{"compound": "VTi3Se6", "space_group": "R-3", "method": "r2SCAN meta-GGA", "d(log moment)/d(log volume)": 2.13, "B [GPa]": 55.7}